Calculations on cubic RhPSe in P2₁3 with DFT-r2SCAN yield a powder d_eff of 16.7 pm/V, a largest second-harmonic generation d coefficient for all-parallel polarisations of 22.8 pm/V, a refractive index n of 4.166 and a Miller δ of 0.004 pm/V.
With DFT-r2SCAN, we obtain for TiNb2O7 in Cm a powder d_eff of 4.71 pm/V, a largest second-harmonic generation d coefficient for all-parallel polarisations of 10.6 pm/V and a Miller δ of 0.059 pm/V.